| compound | symmetry | theory | density of states within about 0.4 eV of the Fermi level [states/eV per atom] |
|---|---|---|---|
| Co3CuSe4S4 | C2/m | r²SCAN+rVV10 | 0.461 |